Task: estimate the r²SCAN+rVV10 result for a free-standing (110) film of 3 cation layers cut from monoclinic (P21/c) HfO2 (bare) (remark: not checked against measurements; it may have no barrier to the lower form; only metastable).
Answer: spacing between cation layers 1 and 2 (counted from the face with the higher vacuum level) 1.431 Å and spacing between cation layers 2 and 3 (counted from the face with the higher vacuum level) 1.987 Å

Task: estimate the r²SCAN+rVV10 result for a free-standing (100) slab of tetragonal (P42/nmc) ZrO2 with 8 cation layers (Miller indices referred to a 3.6 × 3.6 × 5.2 Å cell, 3 HF adsorbed per 37 Å² surface cell on each side) (remark: not checked against measurements; it may have no barrier to the lower form; sensitive to the arrangement of H; only metastable).
Answer: spacing between cation layers 1 and 2 (counted from the face with the higher vacuum level) 1.753 Å, spacing between cation layers 2 and 3 (counted from the face with the higher vacuum level) 1.808 Å, spacing between cation layers 3 and 4 (counted from the face with the higher vacuum level) 1.783 Å, spacing between cation layers 4 and 5 (counted from the face with the higher vacuum level) 1.803 Å, spacing between cation layers 5 and 6 (counted from the face with the higher vacuum level) 1.834 Å and spacing between cation layers 6 and 7 (counted from the face with the higher vacuum level) 1.838 Å

Q: What does r²SCAN+rVV10 give for a free-standing (-101) film of 8 cation layers cut from monoclinic (P21/c) Hf0.5Zr0.5O2 (Hf and Zr in alternate planes, at -3% biaxial strain, bare) (remark: not checked against measurements)?
A: The spacing between cation layers 1 and 2 (counted from the surface, mean of both faces) is 1.917 Å, the spacing between cation layers 2 and 3 (counted from the surface, mean of both faces) is 2.080 Å, the spacing between cation layers 3 and 4 (counted from the surface, mean of both faces) is 2.086 Å and the spacing between cation layers 4 and 5 (counted from the surface, mean of both faces) is 2.048 Å.